Calculated properties

With ωB97X-D3(BJ), we obtain for the transition state of the gas-phase ligand metathesis of MoO2F2 with SiH2Cl2 yielding MoH(O)2F and SiHCl2F (singlet reaction channel) an interatomic distance R(Si-F) of the incipient bond of 1.88 Å and a Mayer bond order of the forming Si-F bond of 0.56.